First-principles data

crystal & symmetry & functional & result \\
\hline
LaNb$_4$O$_6$ & P4/mmm, #123 & DFT-r2SCAN & mean Bader charge (La) 2.16 e; mean Bader charge (Nb) 1.46 e; mean Bader charge (O) -1.34 e \\
Ti$_2$RhPd & P4/mmm, #123 & DFT-r2SCAN & mean Bader charge (Ti) 1.33 e; mean Bader charge (Rh) -1.47 e; mean Bader charge (Pd) -1.19 e \\
LuFe$_2$B$_2$ & I4/mmm, #139 & DFT-r2SCAN & mean Bader charge (Lu) 1.67 e; mean Bader charge (Fe) 0.10 e; mean Bader charge (B) -0.94 e \\
LiTl$_2$CdBr$_5$ & Cmc2$_1$, #36 & r²SCAN+rVV10 & mean Bader charge (Li) 0.89 e; mean Bader charge (Tl) 0.69 e; mean Bader charge (Cd) 1.09 e; mean Bader charge (Br) -0.67 e \\